Computed values

Q: What does r2SCAN give for a neutral Cd-on-Te antisite in Cd3ZnS2Te2 [Cmm2] (32-atom cell, from the pure elements)?
A: The E_f is 2.19 eV.

Task: estimate the PBEsol result for the cubic AuCd3 (111) surface [Pm-3m] (9.8 Å film) (remark: doubtful).
Answer: average DOS within approximately ±0.2 eV of the Fermi level 0.322 states/eV per atom

Q: What does PBE give for scheelite-type ZrSiO4 (remark: doubtful: it includes the strain energy of another functional's geometry)?
A: The E_form is -3.03 eV atom⁻¹.
Experiment gives ZrSiO4 (zircon, I41/amd) a formation enthalpy of -2033.4 kJ/mol (298 K).

Task: estimate the HSE06@PBE result for the alpha-cristobalite-like CO2 (100) surface (6.1 Å film).
Answer: calculated bandgap 7.14 eV

Q: What does PBEsol give for a neutral F interstitial in TiNF [I41md] (30-atom cell)?
A: The max. displacement of host atoms is 1.273 Å.

Task: estimate the HSE06 result for a 2D slab of monoclinic ordered SnS0.5Se1.5 [Pm] (1 layer) (remark: doubtful).
Answer: E_vac − E_VBM 6.65 eV

Task: estimate the GFN1-xTB (tight binding) result for SnSi11 [C2].
Answer: V/N 22.6 Å^3/atom

Q: What does PBE give for the tetragonal LaBiAl2O6 (100) surface [I-42m] (5.4 Å film)?
A: The E_vac − E_VBM is 5.08 eV.

Q: What does revPBE give for the (001) surface of Ni [Fm-3m] (6.9 Å film)?
A: The average DOS within approximately ±0.2 eV of the Fermi level is 1.754 states/eV per atom, the spin polarization ratio near the Fermi energy is -82.67 % and the highest spin magnetic moment among all atomic sites is 0.761 μ_B.

Task: estimate the HSE06@PBE result for the trigonal ordered In0.5Al0.5N (11-20) surface [P3m1] (8.3 Å film).
Answer: calculated bandgap 2.10 eV
In the lab, In0.5Al0.5N (alloy, wurtzite, P63mc) shows an optical gap of 2.56 eV (film, sputtered on sapphire, degenerate n-type 10^20-10^21 cm-3, Burstein-Moss shifted).

Q: What does revTPSS give for the 2H-Si (10-10) surface (16.6 Å film, hydrogen-capped)?
A: The E_vac − E_VBM is 4.54 eV.

Q: What does PBEsol give for a neutral Sc monovacancy in B2 ScAg (32-atom cell)?
A: The average DOS within approximately ±0.4 eV of the Fermi level is 0.923 states/eV per atom.

Q: What does PBE+D3(BJ) give for monoclinic TaWMo2S5Se3 [Pm]?
A: The average distance from W to its 6 nearest neighbors is 2.454 Å and the average distance from Ta to its 6 nearest neighbors is 2.498 Å.

Task: estimate the HSE06@PBE result for a substitutional Bi impurity at the Sn site in orthorhombic BaSnZr2O6 [Pmm2] (1 in 4).
Answer: calculated maximum bandgap in the neighbourhood of the Fermi energy 2.430 eV, calculated occupied-unoccupied gap 0.948 eV, net spin magnetization integrated over the cell 1 μ_B and highest spin magnetic moment among all atomic sites 0.259 μ_B

Q: What does LDA give for monoclinic ordered Sn0.5Ge0.5Bi2Te4 [C2/m]?
A: The conduction-band effective mass is 0.11 m0.

Task: estimate the PBE result for a substitutional W impurity at the Ti site in C49 TiSi2 (25% W).
Answer: average DOS within approximately ±0.4 eV of the Fermi level 0.398 states/eV per atom